{"compound": "a-SiO2 with 4.1 surface OH sites per nm²", "system": "band of the torsion of OH bonded to Si (one mode per cell) at the reacting site after the step O-H* + HfCl4 → O-HfCl3* + HCl, 1.5 nm² supercell", "method": "PBEsol", "remark": "not checked against measurements; one small patch, and a learned potential made the glass; the product may have lower forms; less sure, as it couples to atoms that were held", "infrared intensity (per cell, field normal to the surface) [km/mol]": 0.4}